Simulation summary

Crystal & Theory & Remark & Result \\
\hline
interface of LaScO$_3$ with Ca$_{0.5}$Pb$_{0.5}$TiO$_3$ grown on SrSn$_{0.25}$Ti$_{0.75}$O$_3$(001) & a dielectric-dependent hybrid+SOC & - & valence-band offset (LaScO$_3$ minus Ca$_{0.5}$Pb$_{0.5}$TiO$_3$) -1.345 eV; calculated E$_g$(LaScO$_3$) 6.212 eV; calculated E$_g$(Ca$_{0.5}$Pb$_{0.5}$TiO$_3$) 2.298 eV \\
interface of AlAs$_{0.0625}$P$_{0.875}$Sb$_{0.0625}$ with ZnS$_{0.75}$Te$_{0.25}$ grown on GaAs(110) & HSE06+SOC & - & valence-band offset (AlAs$_{0.0625}$P$_{0.875}$Sb$_{0.0625}$ minus ZnS$_{0.75}$Te$_{0.25}$) 0.261 eV; calculated E$_g$(AlAs$_{0.0625}$P$_{0.875}$Sb$_{0.0625}$) 1.787 eV; calculated E$_g$(ZnS$_{0.75}$Te$_{0.25}$) 2.095 eV \\
interface of LaAl$_{0.25}$Sc$_{0.75}$O$_3$ with BaHf$_{0.25}$Ti$_{0.75}$O$_3$ grown on LaAl$_{0.25}$Sc$_{0.75}$O$_3$(001) & a dielectric-dependent hybrid+SOC & - & valence-band offset (LaAl$_{0.25}$Sc$_{0.75}$O$_3$ minus BaHf$_{0.25}$Ti$_{0.75}$O$_3$) -0.045 eV; calculated E$_g$(LaAl$_{0.25}$Sc$_{0.75}$O$_3$) 6.285 eV; calculated E$_g$(BaHf$_{0.25}$Ti$_{0.75}$O$_3$) 3.465 eV \\
β-Al0.5Ga1.5O3/β-Al1.25In0.25Ga0.5O3 on β-Al0.5Ga1.5O3(−201) & a dielectric-dependent hybrid+SOC & this method failed a lab check: barrier for holes & valence-band offset (β-Al$_{0.5}$Ga$_{1.5}$O$_3$ minus β-Al$_{1.25}$In$_{0.25}$Ga$_{0.5}$O$_3$) 0.050 eV \\